Computed values

Sn2CdBeAs4 (I-42m)
functional: r2SCAN meta-GGA
ΔEf: -0.22 eV atom⁻¹

Sn3CuBa (I4mm), -1% isotropic strain within the (100) plane
functional: r2SCAN meta-GGA
N(E) within ~0.2 eV of EF: 0.244 states/eV per atom
E_strain: 1.288 meV atom⁻¹
mean in-plane stress σ∥ (positive = tensile): -0.691 GPa

SnNiPd2 (Fm-3m)
functional: HSE06 hybrid DFT
theoretical Eg: 0.00 eV

AlZn3La (I4mm)
functional: HISS+SOC
N(E) within ~0.2 eV of EF: 0.328 states/eV per atom

TaKF6 (R-3)
functional: HSE06 hybrid DFT
remark: doubtful: it includes the strain energy of another functional's geometry
ΔEf: -3.40 eV atom⁻¹

NiBaF6 (R-3)
functional: r2SCAN meta-GGA
c33: 86.49 GPa
c44: 13.19 GPa
νH: 0.302
isotropic aggregate VP: 3.939 km/s
vt (polycrystal): 2.096 km/s
Debye temperature from elastic constants: 291.5 K

ZrPtAl (P63/mmc)
functional: SevenNet-0 (machine-learned potential)
G_VRH: 33.54 GPa
VRH Young's modulus: 93.73 GPa
c11: 236.7 GPa
c12: 164.3 GPa
c13: 127.8 GPa
c33: 144.8 GPa

Pb4Ir2Pt2C3N (Fmmm)
functional: PET-OMat-S (machine-learned potential)
wavenumber of the lowest-lying optical phonon at the Brillouin zone centre (negative if imaginary): -44.75 1/cm